## WCoLa3O6S3 (space group P63/m, no. 176), H_i center, in the growth that favours it most
r2SCAN with HSE06 band edges results
remark: further charges may be stable
charge-state +1 formation energy (E_F at the VB maximum): 0.35 eV
charge-state -1 formation energy (E_F at the VB maximum): 3.21 eV

## barium tungsten oxide-II, K_Ba center, site 4e at 0.5 0.56 0.85, in the growth that favours it most
r2SCAN with HSE06 band edges results
charge-state +1 formation energy (E_F at the VB maximum): 0.62 eV
charge-state 0 formation energy (E_F at the VB maximum): 1.51 eV
charge-state -1 formation energy (E_F at the VB maximum): 2.67 eV

## MoWO6 (space group Amm2, no. 38), H_i center, in the growth that favours it most
r2SCAN with HSE06 band edges results
charge-state +1 formation energy (E_F at the VB maximum): -1.96 eV
charge-state 0 formation energy (E_F at the VB maximum): 0.76 eV

## Mg3Se2S (space group Cc, no. 9), N_Se center, site 4a at 0.38 0.25 0.63, in the growth that favours it most
r2SCAN+rVV10 with HSE06 band edges results
charge-state +2 formation energy (E_F at the VB maximum): 3.06 eV
charge-state +1 formation energy (E_F at the VB maximum): 3.01 eV
charge-state 0 formation energy (E_F at the VB maximum): 2.56 eV
charge-state -1 formation energy (E_F at the VB maximum): 3.48 eV